{"compound": "orthorhombic potassium difluorodioxoiodate(100)", "space_group": "Pca21", "system": "12.4 Å film", "method": "vdW-DF", "remark": "doubtful: it includes the strain energy of another functional's geometry", "surface energy [J/m²]": 0.4}